1. monoclinic ZrO2 (P21/c), Cl on O's site next to Y on Zr's site, charge -1, spin 1/2, on the O site with 3 Zr at a mean 2.09 Å, about C1 symmetry, nucleus: Zr with 7 O at 2.06 to 2.29 Å, 5.56 Å from the atom with the most spin: HSE06 (remark: hardly checked against measurements for such a metal; much of the isotropic part may be the PAW potential's error; the isotropic part is numerically unsure by about 3 MHz; the orbital term is left out, and may be large; the isotropic part lacks core polarization) isotropic ⁹¹Zr hyperfine coupling a -5.55 MHz
2. ordered Hf$_{0.5}$Zr$_{0.5}$O$_2$ (Pc), Ta$_{Hf}$-O$_{i}$ complex, polar orthorhombic phase, Hf and Zr in alternate (001) planes, charge -2, spin 1/2, about C1 symmetry, nucleus: Zr with 7 O at 2.03 to 2.30 Å, 3.42 Å from the atom with the most spin: DD-PBE0 on HSE06 geometries (remark: hardly checked against measurements for such a metal; the isotropic part is numerically unsure by about 3 MHz; the isotropic part lacks core polarization) isotropic ⁹¹Zr hyperfine coupling a -3.75 MHz